r²SCAN shifted to the HSE06 gap gives Mg₆O₈Pb (Fm-3m) a zero-frequency electronic refractive index of 1.81, a high-frequency dielectric constant of 3.28, an index of refraction at 589 nm of 1.84, a V-number of 37, a threshold energy for direct absorption of 1 per micrometer of 4.53 eV and a theoretical offset of the absorption onset above the band gap of 0.71 eV.

r²SCAN+rVV10 gives tetradymite-type Sb₂SeTe₂ (R-3m) a Bader volume averaged over Sb sites of 24.4 Å³, a Bader volume averaged over Te sites of 39.2 Å³ and a Bader volume averaged over Se sites of 28.0 Å³.